Computed values

Task: estimate the r2SCAN result for an O atom (neighbours Ga at 1.84 Å (which has 3 O), In at 2.14 Å (6 O), In at 2.28 Å (6 O); 2.87 Å from the defect) at an O vacancy (charge +1; the missing O was bonded to 2 Ga and 1 Zn; nearest metals Ga at 1.8 Å, Ga at 1.8 Å, Zn at 2.4 Å, Ga at 3.9 Å and In at 3.9 Å) in amorphous InGaZnO4 (remark: not checked against measurements; a learned potential made the glass; this form is never the stable one in HSE06).
Answer: ¹⁷O a_iso -32.9 MHz, ¹⁷O hyperfine principal value (smallest in magnitude) -17.5 MHz, principal ¹⁷O hyperfine coupling constant of intermediate magnitude -18.4 MHz and principal value of A(¹⁷O) with the largest magnitude -62.8 MHz